Computed values

crystal, system, functional, remark, result
P on Si's site with added H near the interface of HfO2/SiO2 on Si(001), "2.1 Å inside the Si from interface 1, where its top (001) surface meets SiO₂", TASK, one site in one model; one charge is only metastable; includes a wider rearrangement of the stack; the same calculation in HSE06 missed its lab check, Fermi energy relative to the Si VBM at which charge states +2 and +1 are equally stable 1.28 eV; Fermi energy relative to the Si VBM at which charge states +2 and 0 are equally stable -0.44 eV; Fermi energy relative to the Si VBM at which charge states +1 and 0 are equally stable -2.16 eV
a Si vacancy near the interface of Hf0.5Zr0.5O2/SiO2 on Si(001), "1.7 Å into the Si from interface 1, the upper (001) face of Si against SiO2, at a site bonded to 4 Si", r2SCAN meta-GGA, one site in one model; one charge is only metastable; a nearby site is lower; a lower state of another sort isn't counted; the defect moves or rebonds away from this site; includes a wider rearrangement of the stack; the same calculation in HSE06 missed its lab check, Fermi energy relative to the Si VBM at which charge states +1 and 0 are equally stable -0.41 eV
near-interface Si vacancy in Si₃N₄/Si(001), "z = 3.8 Å into Si, with z = 0 at interface 1", HISS, one site in one model; the defect moves or rebonds away from this site; includes a wider rearrangement of the stack; its rebonding leaves an atom further out short of a bond; the same calculation in HSE06 missed its lab check, Fermi energy relative to the Si VBM at which charge states -1 and -2 are equally stable 1.31 eV
H-decorated Au_Si near the (001) Si–Si₄O₅N₂ interface, "z = 3.4 Å into Si, with z = 0 at interface 1", HSE06 hybrid DFT, one site in one model; one charge is only metastable; not checked against measurements, Fermi energy relative to the Si VBM at which charge states -1 and -2 are equally stable 1.22 eV